Simulation summary

WSe2 with 30% WS2, doped with 10^20.62 cm⁻³ Nb, grown at 820 °C with anion share 0.7 was studied in HSE06 defect energies with mass action (remark: an upper limit), where its log10 of the number of compensating elementary charges per cm³ equals 12.

Within our DFT code (r2SCAN), WSe2, doped with 10^20.51 cm⁻³ Nb, grown at 1100 °C with anion share 0.55 (remark: an upper limit) is found to have a log10 of the number of compensating elementary charges per cm³ of 12.

diamond (C), doped with 10^20.1 cm⁻³ B, grown at 1700 °C was studied in VASP (PBEsol with hybrid band edges) (remark: an upper limit), where its log10 of the number of compensating elementary charges per cm³ equals 12.

Within HSE (25% exact exchange in Si, 33% in Ge) defect energies with mass action, Ge grown at 840 °C and doped with Ga to 10^20.28 cm⁻³ (remark: an upper limit) is found to have a log10 of the number of compensating elementary charges per cm³ of 12.